Simulation summary

Crystal & Symmetry & Functional & Result \\
\hline
O4WY & Cmmm & r2SCAN+U & E(lowest collinear) − E(spin spiral) 0.2 meV per magnetic atom \\
CoGe2Mn2 & Pnma & r2SCAN meta-GGA & E(lowest collinear) − E(spin spiral) 0.0 meV per magnetic atom; spin-spiral rotation angle per unit length 0 ° per nm; canting angle from collinear alignment of the spin spiral's closest spins that rotate relative to each other 0.00 deg \\
AgCuF3 & P-1 & r2SCAN+U & E(lowest collinear) − E(spin spiral) 0.0 meV per magnetic atom; fraction of the spin-twist energy cost canceled by competing exchange interactions 5 %; canting angle from collinear alignment of the spin spiral's closest spins that rotate relative to each other 0.00 deg; spin-spiral rotation angle per unit length 0 ° per nm \\
MnTe2O5 & P42/nbc & r2SCAN+U & E(lowest collinear) − E(spin spiral) 0.0 meV per magnetic atom; fraction of the spin-twist energy cost canceled by competing exchange interactions 20 %; canting angle from collinear alignment of the spin spiral's closest spins that rotate relative to each other 0.00 deg; spin-spiral rotation angle per unit length 0 ° per nm \\
Ag2Cl6Ni & C2/m & r2SCAN+U & E(lowest collinear) − E(spin spiral) 0.0 meV per magnetic atom; spin-spiral rotation angle per unit length 0 ° per nm; canting angle from collinear alignment of the spin spiral's closest spins that rotate relative to each other 0.00 deg; fraction of the spin-twist energy cost canceled by competing exchange interactions 80 % \\
Au3F8 & P21/c & r2SCAN+rVV10 & E(lowest collinear) − E(spin spiral) 0.0 meV per magnetic atom; canting angle from collinear alignment of the spin spiral's closest spins that rotate relative to each other 0.00 deg; spin-spiral rotation angle per unit length 0 ° per nm \\
Fe2TiO5 (ferric titanate) & Cmcm & r2SCAN meta-GGA & E(lowest collinear) − E(spin spiral) 0.0 meV per magnetic atom; spin-spiral rotation angle per unit length 0 ° per nm; canting angle from collinear alignment of the spin spiral's closest spins that rotate relative to each other 0.00 deg \\
W2O5 (tungsten pentoxide) & Cm & r2SCAN+U & E(lowest collinear) − E(spin spiral) 1.1 meV per magnetic atom; spin-spiral rotation angle per unit length 160 ° per nm; spin-spiral period 23 Å; canting angle from collinear alignment of the spin spiral's closest spins that rotate relative to each other 86 deg \\
Fe2O6W & Aea2 & r2SCAN+U & E(lowest collinear) − E(spin spiral) 10.2 meV per magnetic atom; spin-spiral rotation angle per unit length 181 ° per nm; spin-spiral period 20 Å; canting angle from collinear alignment of the spin spiral's closest spins that rotate relative to each other 79 deg \\
MnO3Sr2 & Pnma & r2SCAN meta-GGA & E(lowest collinear) − E(spin spiral) 0.0 meV per magnetic atom; fraction of the spin-twist energy cost canceled by competing exchange interactions 5 %; canting angle from collinear alignment of the spin spiral's closest spins that rotate relative to each other 0.00 deg; spin-spiral rotation angle per unit length 0 ° per nm \\
CoSnTh & P4/nmm & r2SCAN meta-GGA & E(lowest collinear) − E(spin spiral) 0.0 meV per magnetic atom; spin-spiral rotation angle per unit length 0 ° per nm; canting angle from collinear alignment of the spin spiral's closest spins that rotate relative to each other 0.00 deg; fraction of the spin-twist energy cost canceled by competing exchange interactions 25 % \\
Mn2NbRh3 & P-6m2 & r2SCAN meta-GGA & E(lowest collinear) − E(spin spiral) 6.4 meV per magnetic atom; spin-spiral rotation angle per unit length 866 ° per nm; spin-spiral period 4 Å; canting angle from collinear alignment of the spin spiral's closest spins that rotate relative to each other 60 deg \\
La2CuO4 (lanthanum cuprate) & Cmce & r2SCAN+U & E(lowest collinear) − E(spin spiral) 0.0 meV per magnetic atom; canting angle from collinear alignment of the spin spiral's closest spins that rotate relative to each other 0.00 deg; spin-spiral rotation angle per unit length 0 ° per nm \\
Fe2Ga4Al & P4/mbm & r2SCAN meta-GGA & E(lowest collinear) − E(spin spiral) 0.0 meV per magnetic atom; spin-spiral rotation angle per unit length 0 ° per nm; canting angle from collinear alignment of the spin spiral's closest spins that rotate relative to each other 0.00 deg \\
CuMn3O4 & C2/m & r2SCAN+U & E(lowest collinear) − E(spin spiral) 5.5 meV per magnetic atom; spin-spiral rotation angle per unit length 482 ° per nm; spin-spiral period 7 Å; canting angle from collinear alignment of the spin spiral's closest spins that rotate relative to each other 35 deg \\
Cu4Mn3FeIn8O20 & Pmm2 & r2SCAN+U & E(lowest collinear) − E(spin spiral) 2.2 meV per magnetic atom; canting angle from collinear alignment of the spin spiral's closest spins that rotate relative to each other 88 deg \\